c-silicon, substitutional Pd dopant (Pd(Si)), charge +1, spin 1/2, about C3v symmetry, nucleus: Si with 4 Si at 2.35 to 2.37 Å, 7.83 Å from the atom with the most spin, mean of 3 alike by PBEsol on HSE06 geometries → net spin within the atom's Voronoi cell 0.013 electrons
La1 Ni2 Si1 [R-3m, #166] by LAK (remark: not checked against measurements) → SF, summed over both spins 25.9 Å⁻², vF (Fermi-surface average) 5.94 ×10⁵ m/s, N(EF) 0.534 states/(eV atom)
the reaction HCOOH* → CHOH* + O* on Ru(0001) precovered with 1.9 (EtCp) per nm², 1.59 nm² cell by rev-vdW-DF2 → transition-state O–C bond length for the bond being broken 1.84 angstrom, imaginary frequency of the transition state (magnitude, rigid slab) 300 1/cm, total net Bader charge of the adsorbed species in the TS geometry -0.77 e, zero-point energy correction to the forward activation energy -0.03 eV
Ti(CH3NCH2)(N(CH3)2)3 adsorbed on Al-terminated γ-TiAl(110) by rev-vdW-DF2 → Bader charge on the adsorbate (net) -2.07 e, ΔΦ (after minus before adsorption) at one adsorbate per 1.83 nm² -0.74 eV, harmonic ν_max of the adsorbate 3064 1/cm